compound & space group & case & experiment & method & remark & surface energy γ [J/m2] \\
\hline
GeSiTi (100) surface & Fdd2, no. 43 & 3.7 Å slab & - & LDA & doubtful: it includes the strain energy of another functional's geometry & 1.9 \\
Pt2AuAg & C2/m & (010) surface, 5.6 Å film & - & LDA & doubtful: it includes the strain energy of another functional's geometry & 2.3 \\
ordered SnSe$_{0.5}$Te$_{0.5}$ (11$\bar{2}$0) surface & R$\bar{3}$m, no. 166 & 8.7 Å slab & - & PBEsol & - & 0.3 \\
ordered Sc$_{0.75}$In$_{0.25}$N (11$\bar{2}$0) surface & R$\bar{3}$m, no. 166 & 4.9 Å slab & - & LDA & doubtful: it includes the strain energy of another functional's geometry & 3.0 \\
Ti2Ag & I4/mmm & (110) surface, 8.1 Å film & - & PBE & doubtful: it includes the strain energy of another functional's geometry & 1.8 \\
anatase-type O$_{2}$Sn (110) surface & - & 5.7 Å slab & - & CHGNet 0.3.0 (machine-learned potential) & - & 0.9 \\
W2Mo5 & C2/m & (110) surface, 4.3 Å film & - & SevenNet-l3i5 (machine-learned potential) & - & 3.0 \\
MnZnTe2 & P-3m1 & (10-10) surface, 10.7 Å film & - & LDA & doubtful: it includes the strain energy of another functional's geometry & 0.6 \\
AgAu (10$\bar{1}$0) surface & R$\bar{3}$m, no. 166 & 4.2 Å slab & - & SevenNet-0 (machine-learned potential) & - & 0.8 \\
BeO$_{2}$Zn (11$\bar{2}$0) surface & P3m1, no. 156 & 4.5 Å slab & - & LDA & - & 1.5 \\
C$_{3}$Hf$_{2}$Ti (10$\bar{1}$0) surface & P$\bar{3}$m1, no. 164 & 5.5 Å slab & - & PET-OMAD-S (machine-learned potential) & - & 3.8 \\
KO3Cl phase II & R3m & (11-20) surface, 5.7 Å film & - & r2SCAN & - & 0.2 \\
hcp Cu & P63/mmc & (0001) surface, 14.9 Å film & Cu (Fm-3m): mean surface energy 1.65 J/m² & PBE+D3(BJ) & - & 2.2 \\
NiPt (11$\bar{2}$0) surface & R$\bar{3}$m, no. 166 & 9.4 Å slab & - & CHGNet 0.3.0 (machine-learned potential) & - & 1.5 \\
rock-salt AlN (110) surface & - & 5.7 Å slab & - & PBEsol & - & 3.4 \\
ordered Mg$_{0.5}$Zn$_{0.5}$O (100) surface & Pmn2$_{1}$, no. 31 & 8.2 Å slab & - & PBEsol & - & 1.2 \\